First-principles data

We ran PBEsol on Zn randomly substituted for Rh in Rh [Fm-3m] (concentration of 2.9 per 100 host sites) and found that its ρ is 12.6 g/cm^3 and its (V − V_perfect)/V_perfect at equal number of lattice sites (uncertainty ≥ 0.5 pp) is -0.1 %.
When solid BiGa(tBu)3(Et)3 (molecular crystal, space group P21/c, 4 formula units per primitive cell) is calculated with rev-vdW-DF2, the ρ is 1.636 g/cm^3 and the lattice parameter (unique axis) is 9.649 Å.
When randomly placed Mo atoms on Ir sites in Ir [Fm-3m] (12.0 per 100 lattice sites) is calculated with PBEsol, the ρ is 21.1 g/cm^3 and the (V − V_perfect)/V_perfect at equal number of lattice sites (uncertainty ≥ 0.5 pp) is 0.6 %.
When Sb randomly substituted for Si in TiSi2 [Fddd] (c = 11.9/100 per lattice site, or 18% relative to Si sites only) is calculated with PBEsol, the ρ is 5.08 g/cm^3 and the (V − V_perfect)/V_perfect at equal number of lattice sites (uncertainty ≥ 0.5 pp) is 8.7 %.